Simulation summary

compound; functional; remark; result
Li adatom on free-standing O-doped 1H-WS2 monolayer (one upper-face S replaced by O); r²SCAN+rVV10; not checked against measurements; "barrier to pass through the sheet from where it lands (from above) 5.40 eV; barrier to pass through the sheet from where it lands (from below) 5.01 eV"
single Ag atom on free-standing ML 1T-SnS2 with a top-bottom S vacancy pair at the shortest possible separation; RPBE on r²SCAN+rVV10 geometries; not checked against measurements; "barrier to pass through the sheet from where it lands 0.65 eV; barrier to pass through the sheet from its deepest site 0.72 eV"